r²SCAN+rVV10 run on amorphous SiO2 with 4.1 F per nm², etch step (*O)SiF3 + CHF3(g) → *OCHF2 + SiF4(g) (CHF3 breaking the last Si-O back bond; once the site has reacted with 2 HF), at the Si that starts bonded to F at 1.56, F at 1.57, F at 1.57 and O at 1.60 Å, whose 1.60 Å bond breaks, 1.45 nm² cell (remark: one patch of a glass that a learned potential made; one site of one small amorphous model; the surface is metastable, as it has a lower form) finished: Si-F distance at the transition state (a bond that the reaction forms) = 1.64 Å, O-C distance at the transition state (a bond that the reaction forms) = 2.43 Å, scissile F–C bond length in the transition structure = 2.36 Å, scissile Si–O bond length in the transition structure = 1.82 Å, lower limit on the imaginary-mode frequency ν_i at the saddle point = 216 cm⁻¹